{"compound": "AlInGa2P3As", "space_group": "Cm", "method": "HISS", "highest zone-centre vibration of the computed cell [cm⁻¹]": 453.7, "energy of mixing from In2Ga2P3As and Al2Ga2P3As in the Fmm2 structure [meV/atom]": -1.694}
{"compound": "HgNaTe", "space_group": "#12", "method": "DFT (r2SCAN)", "highest zone-centre vibration of the computed cell [cm⁻¹]": 196.2}